Within HSE06, a W–Sr defect pair (W_Hf–Sr_Hf) in ordered Hf0.5Zr0.5O2 (Pc, No. 7) (an ordered alloy) (remark: the host may rearrange around Sr_Hf–W_Hf(+3)) is found to have a net spin moment (charge +3) of 1 μB.
A vacancy–Li defect pair (V_In–Li_Zn) in InGaZnO4 (indium gallium zinc oxide) (P2/m, No. 10) (an ordered alloy) was studied in HSE06 (remark: the host may rearrange around Li_Zn–v_In(-1); Li_Zn–v_In can rearrange into a lower defect), where its net spin moment (charge -1) equals 1 μB.
Se on As's site next to Si on Ga's site in zinc-blende GaAs (F-43m) was studied in HSE06, where its net spin moment (charge +2) equals 0 μB and its net spin moment (charge 0) equals 0 μB.
Within HSE06, a Ti–C defect pair (Ti_In–C_O) in bixbyite indium sesquioxide (Ia-3, No. 206) (remark: the host may rearrange around C_O–Ti_In(+5); C_O–Ti_In(+5) may not be converged) is found to have a net spin moment (charge +5) of 0 μB.
Within HSE06, Hf on Al's site next to N on O's site in theta-Al2O3 (C2/m) (remark: the host may rearrange around Hf_Al–N_O(+3)) is found to have a net spin moment (charge +3) of 1 μB.
Within HSE06, a vacancy–Sb defect pair (V_Si–Sb_Si) in zinc-blende Si0.5Ge0.5 (an ordered alloy) (remark: Sb_Si–v_Si(-2) can rearrange into a lower defect; Sb_Si–v_Si can rearrange into a lower defect) is found to have a net spin moment (charge -2) of 1 μB.
Sr on Zr's site next to interstitial F in monoclinic ZrO2 (P21/c) was studied in HSE06 (remark: Sr_Zr–F_i(0) can rearrange into a lower defect; the host may rearrange around Sr_Zr–F_i(0); Sr_Zr–F_i can rearrange into a lower defect), where its net spin moment (charge 0) equals 1 μB.
Within HSE06, a H–Ba defect pair (H_i–Ba_Hf) in monoclinic hafnium dioxide is found to have a net spin moment (charge -1) of 0 μB and a net spin moment (charge -3) of 0 μB.
Within HSE06, a Zn–Zn defect pair (Zn_Sn–Zn_Sn) in rutile stannic oxide (P4_2/mnm, No. 136) (remark: the host may rearrange around Zn_Sn–Zn_Sn(-1)) is found to have a net spin moment (charge -1) of 1 μB.
F on C's site next to vanadium (V, which isn't a vacancy) on Si's site in 4H-SiC (P63mc) was studied in HSE06, where its net spin moment (charge +3) equals 1 μB, its net spin moment (charge +2) equals 2 μB, its net spin moment (charge 0) equals 2 μB and its net spin moment (charge -1) equals 3 μB.
S on O's site next to a vacancy of O in α-quartz SiO2 (P3221) was studied in HSE06 (remark: S_O–v_O(+2) has rearranged away from the named sites; S_O–v_O(+2) may not be converged), where its net spin moment (charge +2) equals 0 μB.
A vacancy–Zn defect pair (V_Ga–Zn_Ga) in hexagonal gallium(III) nitride was studied in HSE06 (remark: Zn_Ga–v_Ga can rearrange into a lower defect; another spin is within 0.1 eV), where its net spin moment (charge -1) equals 3 μB.
A vacancy–Zr defect pair (V_O–Zr_Y) in cubic yttrium(III) oxide (Ia-3, No. 206) was studied in HSE06 (remark: another spin is within 0.1 eV), where its net spin moment (charge -1) equals 0 μB.
Within HSE06, N on P's site next to S on P's site in zinc-blende GaP (F-43m) (remark: the host may rearrange around N_P–S_P(-1)) is found to have a net spin moment (charge -1) of 0 μB.
Within HSE06, interstitial H in 2H-MoS2 (P63/mmc) is found to have a net spin moment (charge +1) of 0 μB, a net spin moment (charge 0) of 1 μB and a net spin moment (charge -1) of 0 μB.
A Ga monovacancy in β-gallia was studied in HSE06 (remark: v_Ga(+1) can rearrange into a lower defect; the host may rearrange around v_Ga(+1); v_Ga can rearrange into a lower defect), where its net spin moment (charge +1) equals 2 μB.
A vacancy–Sb defect pair (V_O–Sb_Ge) in rutile germanium oxide was studied in HSE06, where its net spin moment (charge +3) equals 0 μB and its net spin moment (charge +1) equals 0 μB.
Within HSE06, a vacancy–Cl defect pair (V_Te–Cl_Te) in ZnTe (zinc telluride) (F-43m, No. 216) (remark: the host may rearrange around Cl_Te–v_Te(-1)) is found to have a net spin moment (charge -1) of 0 μB.
Within HSE06, a Sn–Mg defect pair (Sn_In–Mg_In) in ZB indium(III) phosphide is found to have a net spin moment (charge 0) of 0 μB.
Ge on Si's site next to Hf on Si's site in β-Si3N4 (P63/m) was studied in HSE06, where its net spin moment (charge 0) equals 0 μB and its net spin moment (charge -2) equals 0 μB.
A H–vacancy defect pair (H_i–V_Si) in Si2N2O (disilicon dinitride oxide) (Cmc2_1, No. 36) was studied in HSE06 (remark: v_Si–H_i(-3) may not be converged), where its net spin moment (charge -3) equals 0 μB.
Within HSE06, B on Si's site next to In on Si's site in diamond cubic Si (Fd-3m) (remark: another spin is within 0.1 eV) is found to have a net spin moment (charge 0) of 0 μB.
A vacancy–Si defect pair (V_Al–Si_Al) in cubic aluminium arsenide was studied in HSE06 (remark: Si_Al–v_Al can rearrange into a lower defect), where its net spin moment (charge -1) equals 1 μB and its net spin moment (charge -2) equals 0 μB.
Within HSE06, N on S's site next to O on S's site in 2H-WS2 (P63/mmc) is found to have a net spin moment (charge -1) of 0 μB.
Within HSE06, a C–Be defect pair (C_i–Be_C) in diamond (carbon) (remark: Be_C–C_i(+2) has rearranged away from the named sites) is found to have a net spin moment (charge +2) of 0 μB.
A Li–F defect pair (Li_Be–F_O) in wurtzite beryllia (P6_3mc, No. 186) was studied in HSE06, where its net spin moment (charge +1) equals 1 μB, its net spin moment (charge 0) equals 0 μB and its net spin moment (charge -2) equals 0 μB.
Within HSE06, La vacancy in hexagonal La2O3 (P-3m1) (remark: the host may rearrange around v_La(-1)) is found to have a net spin moment (charge -1) of 0 μB.
A N–N defect pair (N_B–N_B) in hexagonal boron nitride was studied in HSE06, where its net spin moment (charge +2) equals 0 μB, its net spin moment (charge +1) equals 1 μB and its net spin moment (charge 0) equals 0 μB.
Within HSE06, H in an interstitial position in bixbyite scandium(III) oxide is found to have a net spin moment (charge +1) of 0 μB and a net spin moment (charge -1) of 0 μB.
Within HSE06, a H–N defect pair (H_i–N_O) in zircon-type hafnium orthosilicate (remark: N_O–H_i(-2) is lower with its parts further apart) is found to have a net spin moment (charge -2) of 0 μB.
Within HSE06, a vacancy–Li defect pair (V_O–Li_Zn) in zincite (zinc(II) oxide) is found to have a net spin moment (charge +1) of 0 μB and a net spin moment (charge -1) of 0 μB.
A vacancy of Al next to a vacancy of O in rhombohedral LaAlO3 (R-3c) was studied in HSE06 (remark: the host may rearrange around v_Al–v_O(+3)), where its net spin moment (charge +3) equals 2 μB.